DFT results

r2SCAN on r2SCAN+rVV10 geometries gives a C atom (in C9H17N2Zr; bonded to 3 H and N; one of 4 alike) of the adsorbed product of the step O-H* + ZrCp(NMe2)3 → O-Zr(C5H5)(NMe2)2* + HNMe2 on α-cristobalite SiO2(101) with 4.9 single silanols per nm² (coverage 0.61 per nm²) (remark: the product may have lower forms) a ground-state partial charge on C from Bader analysis of 0.46 e, a net Bader charge of the core-ionized carbon atom, core-hole charge included of -0.72 e, an adsorbate Bader electron gain in the core-hole state (overstates charge transfer) of 0.08 and a range of initial-state C 1s core-level shifts among like atoms (max − min) of 0.24 eV. PBE0-D3(BJ)//ωB97X-D3(BJ) predicts that the gas-phase dissociative electron attachment e⁻ + InCpMe2 → InMe2⁻ + Cp (remark: not checked against measurements) has a reaction threshold energy from thermochemistry at 0 K of 1.36 eV.